First-principles data

compound	space group	theory	remark	highest-frequency Γ mode without LO–TO splitting [1/cm]
NiAl5	P4/mmm	EAM (force field)	without LO-TO splitting	318
Nb2In5	P4/mbm	GGA-PBEsol	without LO-TO splitting	215
V4InC2Sb	P-6m2	GGA-PBEsol	without LO-TO splitting	689
Rh4NiIn5	P4/mmm	GGA-PBEsol	without LO-TO splitting	192
Ta3WMo2	Cmmm	EAM (force field)	without LO-TO splitting	218
La2CuSi2	C2/m	GGA-PBEsol	without LO-TO splitting	397
Pb5SnS4Se2	P-3m1	PET-OMat-S (machine-learned potential)	without LO-TO splitting	218
MgCu2Zn4	I4/mmm	PET-OMat-S (machine-learned potential)	without LO-TO splitting	255
Ta5NbMo6	Immm	GGA-PBEsol	without LO-TO splitting	245
Sb2CrS6	C2/m	rVV10	without LO-TO splitting	328
CoCu3In6	P3m1	MACE-MPA-0 (machine-learned potential)	without LO-TO splitting	186
MnNi3Ga2	P-3m1	PET-OMat-S (machine-learned potential)	without LO-TO splitting	249
LaRhNiGa2	P4/nmm	GGA-PBEsol	without LO-TO splitting	246
Ti2CoNi2Si4	P3m1	GGA-PBEsol	without LO-TO splitting	361
Cs5F4Cl	C2/m	GGA-PBEsol	without LO-TO splitting	195
Ra2SrPtO6	Fm-3m	GGA-PBEsol	without LO-TO splitting	717
V3Cr4	R3m	SevenNet-l3i5 (machine-learned potential)	without LO-TO splitting	317
Hf2PdSi2	Immm	SevenNet-l3i5 (machine-learned potential)	without LO-TO splitting	428
Hf2TaIr	P4/mmm	GGA-PBEsol	without LO-TO splitting	174
Li2HCl	R-3m	PET-OMat-S+D3(BJ) (machine-learned potential)	without LO-TO splitting	800
SrCaAuN	Cmcm	GGA-PBEsol	without LO-TO splitting	413
Sc2Pt4AlSi	Amm2	GGA-PBEsol	without LO-TO splitting	397
FePdSb4	P21/c	GGA-PBEsol	without LO-TO splitting	291
Sr3Cr2O8	C2	GGA-PBEsol	without LO-TO splitting	854